Calculated properties

With MACE-MPA-0 (machine-learned potential), we obtain for In2AlP2As [P3m1] a bulk modulus of 72 GPa.
Calculations on an atomically thin sheet of Ta3NbSe8 with DFT (PBEsol) yield a density of states within about 0.2 eV of the Fermi level of 0.399 states/eV per atom.